a-InGaZnO₄ obtained at a quenching rate of 3 K ps⁻¹, O atom (neighbours Zn at 1.95 Å (which has 4 O), In at 2.07 Å (5 O), In at 2.08 Å (4 O); 2.57 Å from the defect) at an O vacancy holding two H (charge 0; as two H on metals; the missing O was bonded to 2 In, 1 Ga and 1 Zn; nearest metals Ga at 1.7 Å, Zn at 2.0 Å, In at 2.2 Å, In at 2.6 Å and Zn at 3.3 Å) | HSE06 on r2SCAN geometries (remark: such values missed their lab check; a learned potential made the glass) | ¹⁷O C_Q 6.44 MHz | asymmetry parameter of the nuclear quadrupole interaction 0.56